DFT results

Formula & Space group & Case & Theory & Remark & Ionization potential [eV] \\
\hline
Sr2SnO2S2(010) slab & No. 12 & slab thickness = 5.7 Å & DFT (PBEsol) & - & 3.9 \\
Rb3Mn2Br7(001) slab & No. 139 & slab thickness = 13.6 Å & DFT (LDA) & not the ground state & 3.6 \\
Ag2HgGeS2Te2 & Fmm2 & (110) surface, 9.0 Å film & hybrid DFT (HSE06) & doubtful: the cells may differ in a second way, such as a distortion that only some of them made, so their differences needn't come from the stated change & 5.6 \\
Ca2CrNbO6 & P21/c & (010) surface, 8.2 Å film & r2SCAN+rVV10 & not the ground state & 4.8 \\
K4InBr5(001) slab & No. 87 & slab thickness = 9.8 Å & PBEsol+D3 & - & 5.1 \\
B4PAsSb2 & R3m & (11-20) surface, 8.7 Å film & hybrid DFT (HSE06) & - & 5.3 \\
WMo2S5Te & - & neutral S vacancy (site 5 of 5) in a sheet, 27-atom cell & DFT (PBEsol) & doubtful & 5.1 \\
ZnAs2 & P21/c & (001) surface, 3.9 Å film & optB88-vdW & - & 5.3 \\
In2PBi(110) slab & No. 122 & slab thickness = 6.7 Å & HISS+SOC & - & 4.9 \\
LuSbI6 & C2 & sheet, 2 layers & rVV10 & - & 6.3 \\
K2NaNbSe4 & I-42m & (001) surface, 10.9 Å film & HISS & - & 6.1 \\
KGdS2(11-20) slab & No. 166 & slab thickness = 8.1 Å & DFT (PBEsol) & - & 4.5 \\